First-principles data

monoclinic C12H15FN2O4 [C2, no. 5]; r2SCAN+rVV10; heat of formation: -0.38 eV atom⁻¹
Rb3KFe2O8 [P-3m1]; r2SCAN+U; heat of formation: -1.39 eV atom⁻¹
tetragonal La2Li2O2TeSe [P4mm, no. 99]; r2SCAN; heat of formation: -2.60 eV atom⁻¹
Tl3BiF6 [C2/m]; r2SCAN; heat of formation: -2.14 eV atom⁻¹
triclinic Mo2ZnO4 [P1, no. 1]; r2SCAN+U; heat of formation: -1.84 eV atom⁻¹
monoclinic NaYN4H8 [Cc, no. 9]; r2SCAN; heat of formation: -0.62 eV atom⁻¹
tetragonal Al2InRh5Y2 [P4/mbm, no. 127]; r2SCAN; heat of formation: -0.89 eV atom⁻¹
orthorhombic Mg2RaS3 [Immm, no. 71]; r2SCAN; heat of formation: -1.87 eV atom⁻¹
orthorhombic GaBiSr2S5 [Cmc21, no. 36]; r2SCAN+rVV10; heat of formation: -1.50 eV atom⁻¹
triclinic Hg2TlRbCl8 [P-1, no. 2]; r2SCAN+rVV10; heat of formation: -1.10 eV atom⁻¹
monoclinic ZnCuP2O7 [P21/c, no. 14]; r2SCAN; heat of formation: -2.00 eV atom⁻¹
orthorhombic Ta6Bi6SrBa2O27 [Immm, no. 71]; r2SCAN; heat of formation: -2.56 eV atom⁻¹
CaPd3Ga5 [Cmcm]; r2SCAN; heat of formation: -0.55 eV atom⁻¹
tetragonal Bi2ZnBa7O2 [I4/mmm, no. 139]; r2SCAN+rVV10; heat of formation: -1.48 eV atom⁻¹
orthorhombic Zn6PtNi [Fmmm, no. 69]; r2SCAN; heat of formation: -0.24 eV atom⁻¹
triclinic C16H22N2O4S [P1, no. 1]; r2SCAN+rVV10; heat of formation: -0.24 eV atom⁻¹